Calculated properties

Y₃Hf₃CoTe₂ (#189) by r2SCAN -> bare intraband plasma frequency ħω_p 2.21 eV, lowest unscreened intraband plasma energy over electric-field directions 1.46 eV, lowest plasmon frequency 16.62 eV, solar absorptance at zero transmittance 51 %, visible transmittance T_vis at a film thickness of 10 nm 30 %, width of the energy range where the principal components of Re ε differ in sign 0.00 eV
Rb₄ZrS₄ (#137) by r2SCAN+rVV10 -> m_e* 0.84 m₀
Nb₅Ga (#65) by r2SCAN -> 4d-projected electron count per Nb site in the occupied bands 4.2, normalized first moment of the occupied Nb 4d projected density of states about E_F -1.80 eV, 4s-projected electron count per Ga site in the occupied bands 1.0, normalized first moment of the occupied Ga 4s projected density of states about E_F -7.01 eV, 4p-projected electron count per Ga site in the occupied bands 2.3, normalized first moment of the occupied Ga 4p projected density of states about E_F -2.65 eV
KCu₂InCl₆ (#148) by r2SCAN+rVV10 -> m_e* 0.58 m₀
CaLaCrVO₆ (#7) by r2SCAN+U -> Curie–Weiss θ -102 K
Y₅Bi₄Te (#87) by r2SCAN+rVV10 -> ε′(633 nm) 12, optical dielectric constant (imaginary part, 633 nm) 11
Y2AgSi3 (Fmmm) by r2SCAN -> formation energy from the elements -0.68 eV/atom
TaI₂Br₃ (#59) by r2SCAN+rVV10 -> V/N 40.0 Å³/atom
MnPt₃Ga₂ (#12) by r2SCAN -> formation energy from the elements -0.64 eV/atom
Sc₈Fe₂Pt (#12) by r2SCAN -> 3d-projected electron count per Sc site in the occupied bands 1.9, normalized first moment of the occupied Sc 3d projected density of states about E_F -1.46 eV, 3d-projected electron count per Fe site in the occupied bands 6.9, normalized first moment of the occupied Fe 3d projected density of states about E_F -2.02 eV, 5d-projected electron count per Pt site in the occupied bands 9.0, normalized first moment of the occupied Pt 5d projected density of states about E_F -3.76 eV
KCeCuTe₃ (#63) by r2SCAN+rVV10 -> centre of gravity of the occupied Cu 3d states with respect to the top of the valence band -2.00 eV, 5s-projected electron count per Te site in the occupied bands 1.7, centre of gravity of the occupied Te 5s states with respect to the top of the valence band -10.37 eV, 5p-projected electron count per Te site in the occupied bands 4.6, centre of gravity of the occupied Te 5p states with respect to the top of the valence band -1.92 eV
Ca₂NiPt₄Sn₃ (#115) by r2SCAN -> reflectance at a wavelength of 450 nm 46 %, reflectance at a wavelength of 550 nm 56 %, reflectance at a wavelength of 633 nm 59 %, reflectance at a wavelength of 650 nm 60 %